First-principles data

HSE06 gives I on the Te site in BaAg3Te3 (No. 148) (1 in 12) a substitution energy of -1.29 eV.

HSE06 gives the (100) surface of TaCo4Ga3 (I4/mmm) (6.1 Å film) (remark: doubtful) a work function of 4.54 eV.

MS1 gives a (101) surface slab of Mg4GaSn (about 11 Å thick ({111} on the underlying cubic axes), with Cd for the outermost Mg) (remark: doubtful) a density of states within about 0.2 eV of the Fermi level of 0.408 states/eV per atom.

HSE12 predicts that a (110)-oriented Ti2CrRh surface (No. 123) (4.2 Å film) (remark: doubtful: it includes the strain energy of another functional's geometry) has a surface energy of 2.58 J/m2.

PBEsol gives Ru2Ir2CuAl3 (No. 166) (remark: without LO-TO splitting) a highest zone-center phonon frequency of 349 cm-1.

SevenNet-l3i5 (machine-learned potential) gives ZnSnO3 (R32) a bulk modulus of 151 GPa.

r²SCAN+rVV10 gives Mg5In6Al (Immm) a density of states within about 0.4 eV of the Fermi level of 0.374 states/eV per atom.

r2SCAN gives K2Sb2STe3 (No. 1) a formation energy of -0.66 eV/atom.